Q: What does DFT-r2SCAN give for BiGe2Y2 [#127]?
A: The Y-4d N(E_F) per eV per Y atom is 0.57, the Ge-4s N(E_F) per eV per Ge atom is 0.048, the Ge-4p N(E_F) per eV per Ge atom is 0.28, the Bi-6s N(E_F) per eV per Bi atom is 0.026 and the Bi-6p N(E_F) per eV per Bi atom is 0.43.

Q: What does DFT-r2SCAN give for AlHf2Zn [#38]?
A: The Hf-5d N(E_F) per eV per Hf atom is 0.95, the Zn-3d N(E_F) per eV per Zn atom is 0.023 and the Al-3p N(E_F) per eV per Al atom is 0.20.

Q: What does DFT-r2SCAN give for Ca5MgZn2 [I4/mcm]?
A: The Ca-3d N(E_F) per eV per Ca atom is 0.77 and the Zn-3d N(E_F) per eV per Zn atom is 0.006.

Task: estimate the DFT-r2SCAN result for MgPt2SrZr [#119].
Answer: Sr-4d N(E_F) per eV per Sr atom 0.55, Zr-4d N(E_F) per eV per Zr atom 1.42 and Pt-5d N(E_F) per eV per Pt atom 0.20

Task: estimate the DFT-r2SCAN result for AlCu2 [#164].
Answer: Cu-3d N(E_F) per eV per Cu atom 0.073 and Al-3p N(E_F) per eV per Al atom 0.32

Task: estimate the r2SCAN+rVV10 result for Sb [Pmma].
Answer: Sb-5s N(E_F) per eV per Sb atom 0.042 and Sb-5p N(E_F) per eV per Sb atom 0.28

Task: estimate the DFT-r2SCAN result for As2CuMg [#69].
Answer: Cu-3d N(E_F) per eV per Cu atom 0.21, As-4s N(E_F) per eV per As atom 0.021 and As-4p N(E_F) per eV per As atom 0.56

Task: estimate the DFT-r2SCAN result for In2Ni9Y [#127].
Answer: Y-4d N(E_F) per eV per Y atom 0.31, Ni-3d N(E_F) per eV per Ni atom 0.80, In-5s N(E_F) per eV per In atom 0.061 and In-5p N(E_F) per eV per In atom 0.25

Q: What does DFT-r2SCAN give for GaMoTi2 [#123]?
A: The Ti-3d N(E_F) per eV per Ti atom is 0.64, the Mo-4d N(E_F) per eV per Mo atom is 0.56, the Ga-4s N(E_F) per eV per Ga atom is 0.011 and the Ga-4p N(E_F) per eV per Ga atom is 0.29.

Q: What does DFT-r2SCAN give for Ag3IrMg6 [#11]?
A: The Ir-5d N(E_F) per eV per Ir atom is 0.40 and the Ag-4d N(E_F) per eV per Ag atom is 0.026.

Task: estimate the DFT-r2SCAN result for SrSc4Cu5 [P4/mmm].
Answer: Sr-4d N(E_F) per eV per Sr atom 0.77, Sc-3d N(E_F) per eV per Sc atom 0.84 and Cu-3d N(E_F) per eV per Cu atom 0.096

Task: estimate the DFT-r2SCAN result for Ni2Pt9Rh [#123].
Answer: Ni-3d N(E_F) per eV per Ni atom 1.73, Rh-4d N(E_F) per eV per Rh atom 1.16 and Pt-5d N(E_F) per eV per Pt atom 0.97